DFT results

r2SCAN+rVV10 gives α-PbO2-structured TiO2 with 1 Zn replacing Ti and 1 vacant O site for every 8 formula units (most favorable arrangement found, P1 symmetry, no external stress) (remark: not checked against measurements; the α-PbO2-type cell's phonons weren't tested) a shortest lattice constant of 4.574 Å, a middle lattice constant of 4.997 Å, a longest lattice constant of 5.489 Å, a volume per formula unit of 31.32 Å³ and a largest displacement from an ideal site of 0.43 Å.

r2SCAN+rVV10 predicts that anatase TiO2:B,F (1 B replacing Ti, 1 F replacing O, 8-formula-unit cell) (most favorable arrangement found, P1 symmetry, no external stress) (remark: not checked against measurements) has a shortest lattice constant of 3.776 Å, a middle lattice constant of 3.790 Å, a longest lattice constant of 9.421 Å, a volume per formula unit of 33.69 Å³ and a largest displacement from an ideal site of 1.13 Å.

r2SCAN+rVV10 gives anatase TiO2 with 2 Ta for Ti and 2 N for O in 8 formula units (lowest arrangement found, stress-free, space group P2221) (remark: not checked against measurements) a shortest lattice constant of 3.816 Å, a middle lattice constant of 3.816 Å, a longest lattice constant of 9.688 Å, a volume per formula unit of 35.28 Å³ and a largest displacement from an ideal site of 0.12 Å.

r2SCAN+rVV10 gives In/Ta-substituted TiO2 with the α-PbO2 crystal structure (4 Ti-site In and 4 Ti-site Ta per 8 f.u.) (most stable configuration found, cell and ions fully relaxed, P2/c symmetry) (remark: not checked against measurements; the α-PbO2-type cell's phonons weren't tested) a shortest lattice constant of 4.831 Å, a middle lattice constant of 5.158 Å, a longest lattice constant of 5.783 Å, a volume per formula unit of 36.02 Å³ and a largest displacement from an ideal site of 0.17 Å.